DFT results

W2CrReO12 (space group I4/mmm)
functional: DFT (r2SCAN)
remark: doubtful: it includes the strain energy of another functional's geometry
alloy formation enthalpy from the P4/mmm parent compounds WReO₆ and WCrO₆: -27.93 meV/atom